Ga4PN3 [P-43m] by DFT-HSE06 → computed E_gap 0.69 eV